1. NaAg2AuCl8 (P2/m): r2SCAN+rVV10 conduction-band density-of-states effective mass 11 m_e, Nc at 300 K 9.2e+20 per cm³, energy distance to the next-lowest conduction band with the same spin orientation 0.00 eV, effective hole mass 7.5 m_e, hole density-of-states effective mass 11 m_e, Nv at 300 K 9.4e+20 per cm³